First-principles data

DFT-HSE06 run on 4H-carborundum, Sc substituting for Si adjacent to F at an interstitial site (Sc_Si–F_i), 4H polytype, charge +1, spin 1/2, on the quasi-cubic site of Si, about Cs symmetry, nucleus: F with 1 C at 1.45 Å and 1 Sc at 1.88 Å, part of the defect, 2.48 Å from the atom with the most spin (remark: in a test radical the isotropic part was over 25% off the all-electron value) finished: smallest-magnitude ¹⁹F HFC tensor principal component = 68.7 MHz, ¹⁹F principal hyperfine coupling constant (intermediate in magnitude) = 73.5 MHz, principal fluorine-19 hyperfine coupling of greatest magnitude = 142 MHz, core-polarization contribution to the isotropic ¹⁹F hyperfine constant = -13.8 MHz
DFT-HSE06 run on alpha-aluminum(III) oxide, F substituting for O adjacent to F substituting for O (F_O–F_O), charge +1, spin 1/2, about C2 symmetry, nucleus: F with 2 Al at 1.80 to 1.86 Å, part of the defect, 2.38 Å from the atom with the most spin, mean of 2 alike (remark: this charge is never the stable one; in a test radical the isotropic part was over 25% off the all-electron value) finished: smallest-magnitude ¹⁹F HFC tensor principal component = 1309 MHz, ¹⁹F principal hyperfine coupling constant (intermediate in magnitude) = 1315 MHz, principal fluorine-19 hyperfine coupling of greatest magnitude = 1624 MHz, core-polarization contribution to the isotropic ¹⁹F hyperfine constant = -42.5 MHz
DFT-HSE06 run on HfZrO4 in Pc, F on O's site next to Y on Zr's site, polar orthorhombic phase, Hf and Zr in alternate (001) planes, charge +1, spin 1/2, on the O site with 1 Hf and 2 Zr at a mean 2.11 Å, about C1 symmetry, nucleus: F with 1 Hf at 2.17 Å, 1 Y at 2.20 Å, 1 Zr at 2.27 Å and 1 O at 2.41 Å, part of the defect, 3.18 Å from the atom with the most spin (remark: a lower, rearranged state exists; in a test radical the isotropic part was over 25% off the all-electron value) finished: smallest-magnitude ¹⁹F HFC tensor principal component = -1.75 MHz, ¹⁹F principal hyperfine coupling constant (intermediate in magnitude) = 2.19 MHz, principal fluorine-19 hyperfine coupling of greatest magnitude = -2.90 MHz, core-polarization contribution to the isotropic ¹⁹F hyperfine constant = 0.03 MHz